First-principles data

σ-dinickel diphosphate [P21/c], neutral phosphorus-site vacancy, supercell size: 44 atoms, reference: pure elements by HSE06 (remark: not the ground state; doubtful: it includes the strain energy of another functional's geometry) → formation energy 15.93 eV
ZrNbMoIr [F-43m], neutral Nb-on-Zr antisite, 32-atom cell, from the pure elements by HSE06 (remark: doubtful: it includes the strain energy of another functional's geometry) → formation energy 0.73 eV